| Formula | Space group | Method | Remark | Hole effective mass (harmonic mean over directions) [m_0] |
|---|---|---|---|---|
| hexagonal CdRbCl₃ | P6₃/mmc | GGA-PBEsol | doubtful | 1.139 |